Within HSE, a C dangling bond (backed by three Si, a C adatom over a second-layer C) near the interface of SiO2 on the polar faces of 4H-SiC (a-SiO₂, 0.4 Å from interface 1 with the Si-terminated (0001) face of 4H-SiC) (remark: one site in one model; one charge is only metastable; this method missed its lab check) is found to have a position of the 0/-1 charge transition level relative to the valence-band maximum of 4H-SiC of 3.26 eV, a depth of the 0/-1 charge transition level below the conduction band edge of 4H-SiC of -0.13 eV, a (0/-1) charge transition level above the a-SiO₂ VBM of 5.47 eV and an E_CBM(a-SiO₂) − ε(0/-1) of 2.01 eV.